Au₂AsPO₈ in C2, monoclinic, uniaxially strained by +3.6% along [010] by r2SCAN (remark: doubtful: two programs disagree under PBEsol) => theoretical energy band gap 2.28 eV
PtZrS₃Te in P3m1, trigonal by r²SCAN+D3(BJ) => theoretical lowest direct bandgap 0.758 eV
VCa₂AsO₇ in Cm, monoclinic, uniaxially strained by +1% along [100] by PBEsol => static dielectric constant ε0 9.0
YLa₂Mg in P4mm, tetragonal by r2SCAN => volume 32.8 Å³ per atom